| Crystal | System | Theory | Remark | Quadrupole coupling C_Q of ¹⁷O [MHz] |
|---|---|---|---|---|
| amorphous InGaZnO4 quenched at 270 K/ps | O atom (bonded to 2 In and 1 Ga at 1.87 to 2.24 Å), defect-free, quenched sample 2 | LAK on r2SCAN geometries | such values missed their lab check; a learned potential made the glass | 4.07 |